tetragonal Tl2MnSnTe4 [I-42m] by hybrid DFT (HSE06) -> computed least direct gap 0.95 eV
rhombohedral ScTi3O6 [R3] by DFT (r2SCAN) (remark: the magnetic order is undecided) -> largest atomic moment 0.78 μB, magnetisation 0.32 T, size of the spin polarisation at Fermi level 98 %, lead of parallel spins over the best other order 3.5 meV per magnetic atom
Cu3Ru4O12 [Im-3], no spin by DFT (r2SCAN) -> energy of formation -0.99 eV per atom
tetragonal Ca5Ni2B4N6 [P-4m2], NM calculation by DFT (PBE) -> density 3.16 g/cm³, cohesive energy 5.42 eV/atom, states at Fermi level 0.06 per eV per atom